Formula & System & Method & Remark & Energy change on dissociation at 0 K [eV] \\
\hline
gas-phase dissociation SnCl4(PH3)⁺ (in loosely held pieces) → SnCl3(PH3) + Cl⁺ & - & ωB97M-V//ωB97X-D3(BJ) & not checked against measurements; DFT may falsely share the charge between the ion's pieces & 7.25 \\
gas-phase dissociation CHF2OCH3⁻ (in loosely held pieces) → CH3OCF2⁻ (rearranged) + H & parent molecule: difluoromethyl methyl ether & ωB97M-V//ωB97X-D3(BJ) & not checked against measurements; the ion is at best metastable & 0.42 \\
gas-phase dissociation c-C4HF7⁺ (rearranged) → c-C4F7 + H⁺ & parent molecule: heptafluorocyclobutane & ωB97M-V//ωB97X-D3(BJ) & not checked against measurements & 6.63 \\
I⁻ formation from gas-phase MoO$_2$I$_2$⁻ by neutral loss of MoO$_2$I & - & ωB97M-V//ωB97X-D3(BJ) & not checked against measurements & 2.82 \\
NbBr⁻(g) → Nb⁻(g) + Br(g) & - & ωB97M-V//ωB97X-D3(BJ) & not checked against measurements; includes a large, rough spin-orbit shift; a ground state's spin is unsure; an atom's spin-orbit lowering may be too small & 4.24 \\
I loss from SiOI$_2$⁺ to give SiOI⁺ in the gas phase & - & ωB97M-V//ωB97X-D3(BJ) & not checked against measurements & 1.44 \\
the gas-phase dissociation ReO2Cl3⁺ → ReOCl3 + O⁺ & - & ωB97M-V//ωB97X-D3(BJ) & not checked against measurements & 7.55 \\
F⁻ formation from gas-phase InF⁻ by In atom loss & - & ωB97M-V//ωB97X-D3(BJ) & not checked against measurements & 2.20 \\
OH⁻ + TaCl$_3$ fragmentation channel of gas-phase TaCl$_3$(OH)⁻ & - & ωB97M-V//ωB97X-D3(BJ) & not checked against measurements; spin-contaminated; a ground state's spin is unsure & 4.76 \\
gas-phase dissociation BMe3(OH2)⁻ (in loosely held pieces) → BMe2(OH2)⁻ (as loosely held pieces) + CH3 & - & ωB97M-V//ωB97X-D3(BJ) & not checked against measurements; the ion is at best metastable; a dipole-bound anion wouldn't show in this basis & 3.17 \\
reaction SiOI⁺(g) → SiO(g) + I⁺(g) & - & ωB97M-V//ωB97X-D3(BJ) & not checked against measurements & 1.96 \\
OH⁻ + Ba(OH) fragmentation channel of gas-phase Ba(OH)$_2$⁻ & - & ωB97M-V//ωB97X-D3(BJ) & not checked against measurements & 3.09 \\
the gas-phase dissociation BrF4⁺ → BrF3 + F⁺ & - & ωB97M-V//ωB97X-D3(BJ) & not checked against measurements & 7.72 \\
gas-phase dissociation Si(O)HMe⁻ → SiHMe⁻ + O & - & ωB97M-V//ωB97X-D3(BJ) & not checked against measurements & 6.24 \\
gas-phase dissociation V(OiPr)2⁻ → V(OiPr)⁻ + OiPr & - & ωB97M-V//ωB97X-D3(BJ) & not checked against measurements & 4.45 \\
gas-phase dissociation IrCp(CO)(N2)⁻ (in loosely held pieces) → IrCp(CO)⁻ + N2 & - & ωB97M-V//ωB97X-D3(BJ) & not checked against measurements & 0.06 \\
the gas-phase dissociation TeCl(NCO)⁻ → Te(NCO) + Cl⁻ & - & ωB97M-V//ωB97X-D3(BJ) & not checked against measurements & 1.60 \\
gas-phase dissociation SnMe3(NHtBu)⁺ → SnMe2(NHtBu) + CH3⁺ & - & ωB97M-V//ωB97X-D3(BJ) & not checked against measurements & 5.28 \\
the gas-phase dissociation GaH3(PMe3)⁻ (in loosely held pieces) → GaH2(PMe3) + H⁻ & - & ωB97M-V//ωB97X-D3(BJ) & not checked against measurements; the ion is at best metastable; a dipole-bound anion wouldn't show in this basis & 2.27 \\
NCO⁻ + Ti(NCO)$_3$ fragmentation channel of gas-phase Ti(NCO)$_4$⁻ & - & ωB97M-V//ωB97X-D3(BJ) & not checked against measurements & 3.56 \\
the gas-phase dissociation GeHCl2⁻ → GeHCl + Cl⁻ & - & ωB97M-V//ωB97X-D3(BJ) & not checked against measurements & 1.99 \\
SiCl$_3$⁺ formation via neutral loss of O$_2$CH from SiCl$_3$(O$_2$CH)⁺ in the gas phase & - & ωB97M-V//ωB97X-D3(BJ) & not checked against measurements & 2.29 \\
the gas-phase dissociation SiCl(NH2)⁺ → SiCl⁺ + NH2 & - & ωB97M-V//ωB97X-D3(BJ) & not checked against measurements & 2.68 \\
the gas-phase dissociation HfF4(NH3)⁻ (in loosely held pieces) → HfF3(NH3) + F⁻ & - & ωB97M-V//ωB97X-D3(BJ) & not checked against measurements; the ion is at best metastable; a dipole-bound anion wouldn't show in this basis & 3.34 \\
gas-phase dissociation Ru(CNMe)⁻ → Ru + CNMe⁻ (as loosely held pieces) & CNMe: methyl isocyanide & ωB97M-V//ωB97X-D3(BJ) & not checked against measurements; unsure, as CCSD(T) disagrees; an atom's spin-orbit lowering may be too small & 2.62 \\
gas-phase dissociation Ta(NtBu)(NH2)2⁻ → Ta(NH2)2⁻ + NtBu & - & ωB97M-V//ωB97X-D3(BJ) & not checked against measurements & 6.19 \\
OsI2⁻ + I dissociation channel of isolated OsI3⁻ & - & ωB97M-V//ωB97X-D3(BJ) & not checked against measurements & 2.30 \\
gas-phase dissociation MoCp2(OH)2⁺ → MoCp2(OH)⁺ + OH & - & ωB97M-V//ωB97X-D3(BJ) & not checked against measurements & 2.32 \\
the gas-phase dissociation Mo(tBu)F5⁺ (in loosely held pieces) → Mo(tBu)F4⁺ (as loosely held pieces) + F & - & ωB97M-V//ωB97X-D3(BJ) & not checked against measurements & 3.96 \\
gas-phase dissociation CoCp⁺ → Co + Cp⁺ & - & ωB97M-V//ωB97X-D3(BJ) & not checked against measurements; unsure, as CCSD(T) disagrees & 4.66 \\
the gas-phase dissociation ZrCp(OH)2⁺ → Zr(OH)2⁺ + Cp & - & ωB97M-V//ωB97X-D3(BJ) & not checked against measurements & 4.80 \\
the gas-phase dissociation GaMe2(StBu)⁺ → GaMe2 + StBu⁺ (rearranged) & - & ωB97M-V//ωB97X-D3(BJ) & not checked against measurements & 1.82 \\